Simulation summary

| Crystal | Space group | Method | Largest shear thickness coupling k2 [%] | Largest clamped film e31f [C/m²] | Largest harvesting figure [GPa] |
|---|---|---|---|---|---|
| Ga2Te2Se | Cc | r2SCAN+rVV10 and r2SCAN | 1.0 | 0.09 | 0.06 |
| CdHgTe2 | Cm | r2SCAN+rVV10 and r2SCAN | 0.5 | 0.18 | 0.2 |
| beta-beryllium dihydroxide | - | r²SCAN | 8.1 | 0.46 | 4.8 |
| Zr2Ni2InSb | I-42d | r²SCAN | 0.0 | 0.10 | 0.05 |
| SrGe2P2 | P42mc | r²SCAN | 0.4 | 0.18 | 0.18 |
| Zn3MgO4 | Cm | r²SCAN | 17.3 | 1.37 | 22.0 |
| Zn3BeTe4 | P-43m | r2SCAN+rVV10 and r2SCAN | 0.2 | 0.08 | 0.1 |
| GaZnAsS | R3m | r²SCAN | 0.2 | 0.12 | 0.1 |
| VTiO4 | Cm | r2SCAN+U and HSE06 | 4.8 | 0.89 | 3.5 |
| Li7TaO6 | R3 | r²SCAN | 6.8 | 0.81 | 6.3 |
| half-Heusler NiTbSb | - | r²SCAN | 1.5 | 0.46 | 1.2 |
| La3ZnAlS7 | P63 | r²SCAN | 15.1 | 1.15 | 7.7 |